Calculated properties

Q: What does r²SCAN+rVV10 give for RbCa(OH)3 (R3c, rhombohedral)?
A: The net magnetization is 0.00 μ_B/atom.

Task: estimate the r²SCAN+U result for MgMnTc2O6 (R3, rhombohedral) (remark: the magnetic order is undecided).
Answer: net magnetization 0.00 μ_B/atom

Q: What does DFT (PBE) give for HfNiRhSi (P6_3mc, hexagonal)?
A: The net magnetization is 0.00 μ_B/atom.

Task: estimate the DFT (PBE) result for ordered NaBr0.2Cl0.8 (I4/m, tetragonal).
Answer: net magnetization 0.00 μ_B/atom

Q: What does HSE06 hybrid DFT give for Mn5O8 (C2/m)?
A: The net magnetization is 0.00 μ_B/atom.

Task: estimate the r2SCAN meta-GGA result for CoBe4C (Cmcm, orthorhombic) (remark: the magnetic order is undecided).
Answer: net magnetization 0.15 μ_B/atom

Task: estimate the r2SCAN meta-GGA result for Ti2Cu3 (I4/mmm, tetragonal).
Answer: net magnetization 0.00 μ_B/atom

Task: estimate the DFT (PBE) result for NaCrGe2O6 pyroxene.
Answer: net magnetization 0.30 μ_B/atom

Q: What does r²SCAN+U give for Cr2Nb4O13 (C2/m) (remark: the magnetic order is undecided)?
A: The net magnetization is 0.32 μ_B/atom.

Q: What does DFT (PBE) give for Ba2LaBiO6 (P21/c)?
A: The net magnetization is 0.00 μ_B/atom.

Task: estimate the r2SCAN meta-GGA result for Zr2Mo3B14 (P-6m2, hexagonal).
Answer: net magnetization 0.00 μ_B/atom

Q: What does HSE06 hybrid DFT give for spinel MgAl2S4?
A: The net magnetization is 0.00 μ_B/atom.

Q: What does r2SCAN meta-GGA give for V6CoRh (Pm-3, cubic)?
A: The net magnetization is 0.00 μ_B/atom.

Task: estimate the r2SCAN meta-GGA result for BaRuGe4 (I4/mcm, tetragonal).
Answer: net magnetization 0.00 μ_B/atom

Q: What does r²SCAN+rVV10 give for TaI4Br (P-1, triclinic)?
A: The net magnetization is 0.00 μ_B/atom.

Task: estimate the r2SCAN meta-GGA result for Li4ZnF6 (C2, monoclinic).
Answer: net magnetization 0.00 μ_B/atom

Task: estimate the DFT (PBE) result for Te2O5 (P21).
Answer: net magnetization 0.00 μ_B/atom

Q: What does HSE06 hybrid DFT give for Li2CaGe (Pnma, orthorhombic)?
A: The net magnetization is 0.00 μ_B/atom.

Q: What does HSE06 hybrid DFT give for ordered inverse spinel Mg2TiO4?
A: The net magnetization is 0.00 μ_B/atom.

Q: What does r2SCAN meta-GGA give for La2FeO2S2 (Ibam)?
A: The net magnetization is 0.00 μ_B/atom.

Task: estimate the r2SCAN meta-GGA result for EuNiGaAl3 (Cmcm).
Answer: net magnetization 0.00 μ_B/atom

Task: estimate the r²SCAN+rVV10 result for CoMnMoO6 (P4_2nm, tetragonal).
Answer: net magnetization 0.00 μ_B/atom

Task: estimate the DFT (PBE) result for elpasolite K2NaYF6.
Answer: net magnetization 0.00 μ_B/atom

Task: estimate the r2SCAN meta-GGA result for CsNbCl3 (P6_3/mmc, hexagonal).
Answer: net magnetization 0.00 μ_B/atom